Computed values

Li3CeBi2 (space group P-3m1), -1.5% biaxial strain in the (10-10) plane by DFT-PBEsol → highest spin magnetic moment among all atomic sites 0.925 Bohr magnetons, E(ε) − E(0) 2.769 meV atom⁻¹, average in-plane normal stress (+ tensile, − compressive) -1.311 GPa
Li$_{3}$CoO$_{4}$ (space group Cmmm), constrained to the Li$_{3}$IrO$_{4}$ lattice by HISS → highest spin magnetic moment among all atomic sites 1.779 Bohr magnetons
RuNO$_{2}$F$_{6}$ (space group Cmmm), 6 GPa by PBEsol+SOC → highest spin magnetic moment among all atomic sites 2.031 Bohr magnetons, maximum magnitude of the site-projected orbital moment 0.036 Bohr magnetons
SrMoF6 (space group P312), +0.8% biaxial strain in the (11-20) plane by DFT-PBEsol → highest spin magnetic moment among all atomic sites 1.233 Bohr magnetons, E(ε) − E(0) 0.199 meV atom⁻¹, average in-plane normal stress (+ tensile, − compressive) 0.257 GPa
Rb$_{4}$RuO$_{4}$ (space group C2/m), shear strain of +3.38% between the [100] and [010] directions by PBEsol+SOC → highest spin magnetic moment among all atomic sites 1.231 Bohr magnetons, maximum magnitude of the site-projected orbital moment 0.035 Bohr magnetons
CoFeO3 (space group R3c), on the lattice of TiFeO3 by rVV10 → highest spin magnetic moment among all atomic sites 3.520 Bohr magnetons
AlFeO$_{3}$ (space group Amm2) by mBEEF (remark: not the ground state) → highest spin magnetic moment among all atomic sites 4.094 Bohr magnetons
Hf$_{2}$VS$_{3}$Se$_{3}$ (space group P3m1) by vdW-DF-C09 → highest spin magnetic moment among all atomic sites 1.381 Bohr magnetons
gadolinium vanadate (space group P4/nbm), uniaxial [110] strain of -3% by hybrid DFT (HSE06) → highest spin magnetic moment among all atomic sites 6.952 Bohr magnetons, E(ε) − E(0) 5.189 meV atom⁻¹, applied uniaxial stress (σ > 0 for tension) -4.622 GPa
CeNiO$_{3}$ (space group R-3c) by DFT-PBEsol → highest spin magnetic moment among all atomic sites 0.219 Bohr magnetons
NiPtF$_{6}$ (space group R-3) by BLYP → highest spin magnetic moment among all atomic sites 1.640 Bohr magnetons
Ca5VO6 (space group C2/m), +1% uniaxial strain along [010] by hybrid DFT (HSE06) (remark: not the ground state) → highest spin magnetic moment among all atomic sites 2.464 Bohr magnetons, E(ε) − E(0) 0.803 meV atom⁻¹, applied uniaxial stress (σ > 0 for tension) 1.964 GPa